DFT results

(10$\bar{1}$)-oriented triclinic Nb$_2$Se$_9$ surface (P$\bar{1}$), Se-terminated, with Se and Se beneath by r2SCAN+rVV10 => half the trace of the surface stress tensor (tensile positive) 0.1 N/m